First-principles data

According to PBEsol ΔSCF on r2SCAN+rVV10 geometries, an O atom (bonded to C; O-C 1.14 Å; one of 4 alike) of intact adsorbed dicobalt hexacarbonyl tert-butylacetylene on Ir(111) with a quarter monolayer of O adsorbed at fcc hollows in a (2×2) pattern (0.98 nm⁻² coverage) (remark: not checked against measurements; at best metastable, as a reacted form is lower; a charge-transfer final state, so the main line may lie higher) has a ΔE$_{B}$(O 1s) + Φ(adsorbate-free surface), relative to gaseous Co2(CO)6(HC≡CtBu), O bonded to C of -0.92 eV.

At the LAK ΔSCF on r2SCAN geometries level, an O atom (neighbours Ga at 1.93 Å (which has 4 O), Ga at 2.01 Å (4 O), Zn at 2.10 Å (4 O), Zn at 2.12 Å (4 O); 2.54 Å from the defect) at an O vacancy (charge +2; the missing O was bonded to 2 Ga and 1 Zn; nearest metals Ga at 2.0 Å, Ga at 2.4 Å, Zn at 2.9 Å, Ga at 3.0 Å and Zn at 3.7 Å) in amorphous Ga-Zn oxide (Ga:Zn = 2:1) (remark: not checked against measurements; a learned potential made the glass; includes a lasting rearrangement of the glass; without the cell's charged background, about 0.2 eV higher per unit of positive charge) shows a XPS chemical shift ΔE$_{b}$ of the O 1s level relative to its mean in the defect-free film of 1.13 eV.